Simulation summary

Compound & System & Method & Remark & Result \\
\hline
pristine Mo(110) & reaction [O]* + MoO2Cl2 → Cl* + [O]MoO2Cl* at a full inhibitor layer of pivalic acid (bound by tBuCOOH → C5H9O* + O* + ½ H2; 2.6 per nm²), 1.54 nm² cell & optB88-vdW//r2SCAN+rVV10 & not checked against measurements; what leaves is a radical & ΔE_rxn (separated reactants → separated products) 3.05 eV \\
chlorinated m-HfO2(-111) (2.3 terminal Cl/nm², 6.9 bridging Cl/nm²) & reaction Cl* + Hf(MeCp)2Me(OMe) → Me* + Hf(MeCp)2Cl(OMe) (Hf(MeCp)2Me(OMe) = methoxo(methyl)bis(methylcyclopentadienyl)hafnium), 1.31 nm² cell & r2SCAN+rVV10 & not checked against measurements; includes the strain of a crowded layer & ΔE_rxn (separated reactants → adsorbed products) -0.55 eV; ΔE_rxn (separated reactants → separated products) 0.12 eV; by-product desorption energy 0.67 eV \\
tungsten (110) surface with an ordered (2×1) oxygen adlayer in three-fold hollows at half-monolayer coverage & reaction C3H9Si* → CH3* + C2H6Si* at a full inhibitor layer of (dimethylamino)trimethylsilane (bound by SiMe3(NMe2) → SiC3H9* + C2H6N*; 1.2 per nm²), 1.70 nm² cell & optB88-vdW//r2SCAN+rVV10 & r2SCAN+rVV10 missed its lab check on layers' densities and losses; the products may lie far above their lowest places & energy change of reaction, with the products still adsorbed 0.78 eV \\
methylated amorphous SiO2 (a model of SiOCH), with 2.8 Si-CH3 and 1.4 OH per nm² & reaction C7H5O2* + H* → C6H6 + CO2* at a full inhibitor layer of benzoic acid (bound by PhCOOH + OH* → C7H5O2* + H2O; 0.7 per nm²), 1.45 nm² cell & HSE06-D3(BJ)//r2SCAN+rVV10 & r2SCAN+rVV10 missed its lab check on layers' densities and losses; one patch of a glass that a learned potential made; the slab may have a lower form & overall reaction energy to the desorbed, non-interacting products 2.57 eV \\
clean TiN(100) surface & reaction RuCpEt(CO)2 → Ru(C5H5)(CO)2* + Et* (RuCpEt(CO)2 = dicarbonyl(cyclopentadienyl)(ethyl)ruthenium) at a full inhibitor layer of bis(dimethylamino)dimethylsilane (bound by SiMe2(NMe2)2 → SiC4H12N* + C2H6N*; 1.1 per nm²), less one molecule per cell,, 1.78 nm² cell & r2SCAN+rVV10 & not checked against measurements & ΔE_rxn (separated reactants → adsorbed products) -2.00 eV \\
bare Cu(111) & reaction Ru(EtCp)(NC4H4) → C11H12NRu* + H* (by C-H scission; Ru(EtCp)(NC4H4) = (ethylcyclopentadienyl)(pyrrolyl)ruthenium) at a full inhibitor layer of aniline (bound by aniline → C6H6N* + ½ H2; 5.4 per nm²), less one molecule per cell,, 1.48 nm² cell & r2SCAN+rVV10 & not checked against measurements & ΔE_rxn (separated reactants → adsorbed products) 1.00 eV \\
amorphous MoO3 with 4.1 OH per nm² (a model of molybdenum's native oxide), carrying the product of Mo(MeCp)(CO)2(NO) → Mo(MeCp)(CO)(NO)* + CO & reaction Mo(MeCp)(CO)(NO)* + H2 → MoH(MeCp)(CO)(NO)* + H* (with that H on an atom that held the fragment, with further changes of bonds), 1.46 nm² cell & rev-vdW-DF2//r2SCAN+rVV10 & not checked against measurements; one patch of a glass that a learned potential made; other bonds change too; the precursor's own reaction is doubtful & ΔE_rxn (separated reactants → adsorbed products) -0.20 eV \\
disordered RuO2 on Ru(0001) with an OH density of 3.8 nm⁻² (ruthenium native-oxide model) & reaction Mo(NtBu)2(NMe2)2 → C12H29MoN4* + H* (by C-H scission; Mo(NtBu)2(NMe2)2 = bis(tert-butylimido)bis(dimethylamido)molybdenum), 1.57 nm² cell & r2SCAN+rVV10 & not checked against measurements; one patch of a glass that a learned potential made & reaction energy to the adsorbed products relative to the separated reactants (annealed surface) -3.04 eV \\